Calculations on Mn2Co3Ge (Cmmm, orthorhombic) with DFT (r2SCAN) yield a magnetization M of 1.6 μ_B/atom.
Calculations on KNa3Nb4O12 (Im-3m, cubic) with hybrid DFT (HSE06) yield a mass density of 4.550 g/cm3, a mean nearest-neighbour distance of 2.133 Å, a lattice parameter a of 7.885 Å, an average distance d_avg from K to the 12 nearest atoms of 2.801 Å and an average distance d_avg from Na to the 12 nearest atoms of 2.783 Å.
With DFT (r2SCAN), we obtain for a (110) film of TaNbCrRu (about 11 Å thick, with V for the outermost Cr) an electronic density of states near the Fermi level (within about 0.2 eV) of 0.678 states/eV per atom, a spin polarization near E_F of -3.00 % and a largest local magnetic moment (spin contribution) of 1.685 μB.
With hybrid DFT (HSE06), we obtain for a S_{P} center (site 1 of 2) in SrP (P-62m, hexagonal) (on 1 of 18 sublattice sites) a substitutional energy of -0.3 eV.
Calculations on Y3Ni2Au2 (P-1, triclinic) with DFT (PBEsol) yield an electronic density of states near the Fermi level (within about 0.4 eV) of 0.666 states/eV per atom.
Calculations on a 2D sheet of PtSn2Nb2S10 (Cm, monoclinic) (1 ML) with HSE06+D3(BJ) (remark: doubtful: it includes the strain energy of another functional's geometry) yield a heat of formation of -0.6 eV per atom.
With hybrid DFT (HSE06), we obtain for the (101) surface of Ca5Mg4Y (P4/mmm) (3.8 Å film) a work function φ of 3.0 eV.
Calculations on TiAl3Co2Cu4 (Amm2, orthorhombic) with DFT (PBEsol) yield an atomic volume of 12 Å^3/atom.
Calculations on a C_{N} center in SrIrBN (P4/nmm, tetragonal) (on 1 of 8 sublattice sites) with HISS yield an electronic density of states near the Fermi level (within about 0.4 eV) of 0.282 states/eV per atom.
With r2SCAN+SOC, we obtain for a neutral Pt-on-Ag antisite in PtAgCu6 (P4/mmm) (32-atom cell) an electronic density of states near the Fermi level (within about 0.4 eV) of 0.303 states/eV per atom.
Calculations on a Cu_{Ti} center in beta-Ti3Au (on 1 of 24 sublattice sites) with AM05 (remark: doubtful: it includes the strain energy of another functional's geometry) yield a substitutional energy of 1.0 eV.
Calculations on the (0001) surface of Fe3Pt (P63/mmc) (6.4 Å film) with DFT (r2SCAN) yield an electronic density of states near the Fermi level (within about 0.2 eV) of 1.031 states/eV per atom, a spin polarization near E_F of -80.80 % and a largest local magnetic moment (spin contribution) of 3.149 μB.
With DFT (r2SCAN), we obtain for a Zn_{Co} center in CsCl-type CoSi (Pm-3m, cubic) (on 1 of 16 sublattice sites) a substitutional energy of 3.5 eV.
Calculations on CaLaPd2As2 (P-3m1, trigonal) with PET-OMat-S (machine-learned potential) (remark: without LO-TO splitting) yield a highest Γ-point phonon frequency of 209 1/cm.
With DFT (r2SCAN), we obtain for a V_{Pd}^{0} center (next to 12 Pd) in Pd3Ni (P4/mmm, tetragonal) (supercell size: 32 atoms) a mean outward displacement of first-shell atoms from the defect site of -0.034 Å and a largest displacement of a host atom of 0.037 Å.
With DFT (LDA), we obtain for the ZrCuGa(010) surface (Pnma, orthorhombic) (slab thickness = 4.1 Å) a calculated energy band gap of 0.0 eV.